Computed values

| Formula | Symmetry | Case | Functional | Remark | Result |
|---|---|---|---|---|---|
| Zr3CN2 (10-11) surface | P-3m1, #164 | outermost layer a half layer of Zr, subsurface N, Zr and C | DFT-r2SCAN | - | outer atoms move out from slab middle (Zr) -0.14 Å |
| Pt3NaB (0001) surface | P6/mmm, #191 | outermost layer a half layer of Na, subsurface 3 Pt | DFT-r2SCAN | - | outer atoms move out from slab middle (Na) 0.32 Å |
| Sr2GeSe2S2 (010) surface | Ama2, #40 | outermost layer S, subsurface 2 Se, Ge, Sr, S and 2 Sr | r2SCAN+rVV10 | - | outer atoms move out from slab middle (S) 0.06 Å |
| Pd2Se | C2/c | (110) surface, ending in Se over Pd | DFT-r2SCAN | - | outer atoms move out from slab middle (Se) -0.02 Å |
| ZnMgO2 (11-20) surface | P3m1, #156 | outermost layer ZnMgO2, subsurface ZnMgO2 | DFT-r2SCAN | - | outer atoms move out from slab middle (Mg) -0.20 Å; outer atoms move out from slab middle (Zn) -0.01 Å |
| NiTi4S8 | C2/m | (100) surface, ending in half a plane of S over half a plane of Ti, half a plane of Ti, half a plane of S and S | DFT-r2SCAN | - | outer atoms move out from slab middle (S) -0.01 Å |
| alpha-lanthanum metaborate (010) surface | - | outermost layer 2 B, subsurface 2 O | DFT-r2SCAN | - | outer atoms move out from slab middle (B) -0.40 Å |
| BiInO3 | Pna21 | (010) surface, ending in O over O and O | DFT-r2SCAN | - | outer atoms move out from slab middle (O) -0.22 Å |
| GaMg4Sr (112) surface | Cmcm, #63 | outermost layer Mg, subsurface Ga | DFT-r2SCAN | - | outer atoms move out from slab middle (Mg) -0.05 Å |
| IrZrSi (001) surface | Pnma, #62 | outermost layer Ir, subsurface Si | DFT-r2SCAN | - | outer atoms move out from slab middle (Ir) -0.32 Å |
| ZrRh | Pnma | (100) surface, ending in Rh over Zr | DFT-r2SCAN | - | outer atoms move out from slab middle (Rh) -0.28 Å |
| alpha-protactinium (100) surface | - | outermost layer a half layer of Pa, subsurface Pa | DFT-r2SCAN | - | outer atoms move out from slab middle (Pa) -0.42 Å |
| chalcopyrite-type zinc tin antimonide (110) surface | - | outermost layer Sb, subsurface ZnSn | r2SCAN+rVV10 | - | outer atoms move out from slab middle (Sb) 0.10 Å |
| MgK6O4 (11-20) surface | P63mc, #186 | outermost layer K, subsurface KO | DFT-r2SCAN | The ionisation energy lies outside the usual range, so it may be wrong | outer atoms move out from slab middle (K) -0.10 Å |
| Pd5S2 (20-1) surface | C2/c, #15 | outermost layer S, subsurface Pd | DFT-r2SCAN | - | outer atoms move out from slab middle (S) 0.04 Å |
| ZnNi4O5 | C2/m | (31-2) surface, ending in ZnNi4O5 over ZnNi4O5 | r2SCAN+U | - | outer atoms move out from slab middle (O) -0.01 Å; outer atoms move out from slab middle (Ni) -0.04 Å; outer atoms move out from slab middle (Zn) -0.02 Å |
| SnNi2Pr2 (001) surface | Immm, #71 | outermost layer Pr, subsurface Ni2Sn | DFT-r2SCAN | - | outer atoms move out from slab middle (Pr) -0.17 Å |
| IrNa2K2O4 (001) surface | P21/c, #14 | outermost layer a half layer of K, subsurface O, Na2O, KIrO, O, O, KIrO, Na2O, O and 2 K | DFT-r2SCAN | - | outer atoms move out from slab middle (K) -0.06 Å |
| 211 MAX phase AlTa2C (10-11) surface | - | outermost layer a half layer of C, subsurface Al | DFT-r2SCAN | - | outer atoms move out from slab middle (C) -0.14 Å |
| TmNiB4 | Pbam | (100) surface, ending in B (out of TmNiB2) over B, TmNiB (out of TmNiB2) and B | DFT-r2SCAN | - | outer atoms move out from slab middle (B) -0.43 Å |
| GaCr2N (10-10) surface | P63/mmc, #194 | outermost layer Ga, subsurface 2 Cr | DFT-r2SCAN | - | outer atoms move out from slab middle (Ga) -0.05 Å |
| ZnCaSrSbAs (130) surface | Cmc21, #36 | outermost layer Ca, subsurface Zn | r2SCAN+rVV10 | - | outer atoms move out from slab middle (Ca) -0.14 Å |
| AlCoCe (100) surface | C2/m, #12 | outermost layer Al, subsurface Ce | DFT-r2SCAN | - | outer atoms move out from slab middle (Al) -0.07 Å |
| V3B2 (100) surface | P4/mbm, #127 | outermost layer a half layer of V, subsurface B | DFT-r2SCAN | - | outer atoms move out from slab middle (V) -0.09 Å |
| Cs2AgCl3 | Pnma | (001) surface, ending in Cs over Cl | r2SCAN+rVV10 | - | outer atoms move out from slab middle (Cs) -0.30 Å |
| chalcopyrite cadmium silicon arsenide (001) surface | - | outermost layer a half layer of As, subsurface CdSi | DFT-r2SCAN | - | outer atoms move out from slab middle (As) 0.17 Å |
| Ga2S3 | R-3m | (01-15) surface, ending in S over Ga2S | r2SCAN+rVV10 | - | outer atoms move out from slab middle (S) 0.48 Å |
| GaPtO2 (01-12) surface | R-3m, #166 | outermost layer O, subsurface PtGa | DFT-r2SCAN | - | outer atoms move out from slab middle (O) 0.01 Å |
| BiBa6Se4 (100) surface | Cmcm, #63 | outermost layer 0.5 Bi (out of BiBa6Se4), subsurface Ba6Bi0.5Se4 (out of BiBa6Se4) and BiBa6Se4 | r2SCAN+rVV10 | - | outer atoms move out from slab middle (Bi) -0.21 Å |
| Fe7Ca2O11 (001) surface | C2/m, #12 | outermost layer a half layer of O, subsurface Fe and O | DFT-r2SCAN | - | outer atoms move out from slab middle (O) -0.24 Å |
| Sc3Rh4Cu | R-3m | (11-20) surface, ending in Sc3Rh4Cu over Sc3Rh4Cu | DFT-r2SCAN | - | outer atoms move out from slab middle (Sc) 0.04 Å; outer atoms move out from slab middle (Rh) -0.13 Å; outer atoms move out from slab middle (Cu) -0.09 Å |
| Ba3NF3 (10-1) surface | P21/m, #11 | outermost layer F, subsurface F and Ba | DFT-r2SCAN | - | outer atoms move out from slab middle (F) -0.26 Å |